Within HSE06 on r²SCAN geometries, an O atom (bonded to 1 In, 1 Ga and 1 Zn; 3.00 Å from the defect) at an O vacancy (charge 0; the missing O was bonded to 2 In and 1 Ga; nearest metals Ga at 1.6 Å, In at 1.7 Å, In at 2.2 Å, Zn at 2.7 Å and Ga at 2.7 Å) in amorphous InGaZnO_x (In/Ga/Zn molar ratio 1/3/2) (remark: such values missed their lab check; a learned potential made the glass) is found to have a quadrupole coupling C_Q of ¹⁷O of 3.68 MHz.

cleavage of the HNC–O bond in gas-phase HNCO (parent molecule: isocyanic acid) was studied in CCSD(T)//ωB97X-D3(BJ) (remark: not checked against measurements), where its bond dissociation energy at 0 K equals 5.65 eV.

The band of the wag of NH2 bonded to Al (mixed with the torsion of NH2 bonded to Al; 5 modes per cell) at the reacting site before the step N-H* + HfCl4 → N-HfCl3* + HCl on AlN(10-10) passivated with one NH2 group on every outermost Al and one H atom on every outermost N (0.9 nm² cell) was studied in rev-vdW-DF2 (remark: less sure, as it couples to atoms that were held), where its harmonic wavenumber (intensity-weighted mean) equals 623 cm-1.

Within HSE06, H_i in a-In-Zn-O (In:Zn = 1:2) (mean over 5 sites with 1 In + 2 Zn around the site) (remark: a learned potential made the glass; probably too shallow; leaves out levels buried in the valence band; some of its traps are shallow in r2SCAN, and may ionise in a larger cell) is found to have a filled Kohn-Sham level of H relative to the conduction band minimum (charge -1) of -1.43 eV.

The basal Shockley partial with an angle of 30° between its Burgers vector and line direction in hexagonal ZnO (P63mc, #186) (Burgers vector 1/3⟨1-100⟩, line along ⟨11-20⟩, glide plane (0001), core structure: glide set, unreconstructed, dipole array with cores 15 Å apart) was studied in r2SCAN (remark: not checked against measurements), where its smallest bond angle (at the Zn core) equals 96 degrees, its largest bond angle (at the Zn core) equals 131 degrees, its lowest change in an atom's Voronoi volume from the bulk (at the Zn core) equals -2.1 % and its highest change in an atom's Voronoi volume from the bulk (at the Zn core) equals 14.3 %.

A Si atom (bonded to O and 3 C) of intact adsorbed SiMe3(OMe) on amorphous Al2O3 bearing 7.2 OH groups per square nanometer (coverage 0.90 per nm²) was studied in PBEsol ΔSCF on r²SCAN+rVV10 geometries (remark: not checked against measurements; one small patch, and a learned potential made the glass; the surface is metastable, as it has a lower form), where its core-level Si 2p3/2 binding-energy shift (relative to Si bonded to O and 3 C in gaseous SiMe3(OMe)) equals 0.40 eV.

Within ωB97M-V with measured sublimation enthalpies and rev-vdW-DF2's formation energy of the solid, the reaction [RuF5]2(g) + 11 SiH2I2(g) → Ru2Si3(s) + 5/2 SiF4(g) + 11/2 SiI4(g) + 11 H2(g) (remark: this method missed its lab check) is found to have a reaction enthalpy at 298 K of -26.23 eV.

An O atom (bonded to 4 In at 2.16 to 2.29 Å) in amorphous InGaZnO_x (In/Ga/Zn molar ratio 10/1/1) (defect-free, quenched sample 3) was studied in HSE06 on r²SCAN geometries (remark: such values missed their lab check; a learned potential made the glass), where its quadrupole coupling C_Q of ¹⁷O equals -2.54 MHz.

Within harmonic transition-state theory on RPBE//rev-vdW-DF2, the reaction Ru(PhEt)(chd)* → Ru(PhEt)* + chd* on Ru(0001) precovered with 7.5 NH per nm² (1.59 nm² cell, PhEt: ethylbenzene, chd: 1,3-cyclohexadiene) (remark: DFT didn't follow the whole path; may be too fast, as any rise to the separated fragments isn't counted) is found to have a log10 of the reaction probability per collision from the gas (300 °C, if the layer doesn't block it) of -36.7.

Au on the Zn site in rhombohedral GaInZnO4 (R3m, #160) (ordered model, charge +1, no free-carrier scattering, 1e20 defects/cm³, averaged over directions) was studied in PBEsol (partly with r²SCAN force constants) + T-matrix and Boltzmann transport (remark: the same calculation in r2SCAN missed its lab check on dopants that give free carriers; the defect's scattering is probably a little low; the real, disordered material conducts heat much less well), where its lattice thermal conductivity at 300 K (free paths limited by boundaries to 20 nm) equals 4.41 W/(m K), its lattice thermal conductivity at 300 K (free paths limited by boundaries to 100 nm) equals 6.90 W/(m K) and its lattice thermal conductivity at 300 K (free paths limited by boundaries to 1000 nm) equals 11.0 W/(m K).

An unsupported (110) film with a thickness of 2.33 nm, made of cubic AlIr (Pm-3m, #221) (11 atomic layers) was studied in RPBE on rescaled r²SCAN geometries (remark: not checked against measurements), where its excess energy over the bulk crystal (0 K) equals 0.118 eV/atom and its excess energy per nominal surface area (0 K) equals 1.60 J/m².

Within ωB97M-V/SMD//B3LYP-D4, the neutral aqueous hydrolysis of SiH3-Br at the Si–Br bond (3 further explicit waters, in pure water, associative path) (remark: this method missed its lab check; rough, as its top isn't a saddle) is found to have a Gibbs energy barrier at 25 °C (largest rise from the reactants or any minimum reached first) of 21.3 kJ/mol and a log10 of the Eyring rate per bond in s⁻¹ (25 °C, in pure water) of 9.1.